When the tin-vacancy pair (Sn_Ti–Va_Ti) in C54 TiSi2 (in the lowest form on its migration path) is calculated with DFT-PBEsol (remark: a rival form or path lies close; not checked against measurements), the P_min, lowest principal value of the elastic dipole tensor Pij (P > 0 for expansion) is 0.9 eV, the intermediate eigenvalue of the elastic dipole tensor (positive for lattice expansion) is 8.1 eV and the maximum eigenvalue of the elastic dipole tensor Pij (positive = expansive) is 13.5 eV.
We ran RPBE on Ru4 cluster on Pt(111) (unreacted with the surface) (remark: the same calculation in r2SCAN+rVV10 missed its lab check) and found that its energy of the heaped or upright form less the flat-lying form is 0.90 eV.
We ran rev-vdW-DF2 on the dissociation step Mo(C6H6)(NH3)(ad) → Mo(C6H6)(ad) + NH3(ad) on β-Mo2N(001) with mixed Mo/N termination (remark: this method missed its lab check; close to its periodic image, so may depend on the cell's size) and found that its barrier height from the adsorbed reactant to the transition state is 0.68 eV.
When the gas-phase dissociative electron attachment e⁻ + MoOF2 → MoOF + F⁻ is calculated with r²SCAN-D4//ωB97X-D3(BJ) (remark: not checked against measurements), the thermodynamic threshold energy at 0 K is 2.32 eV.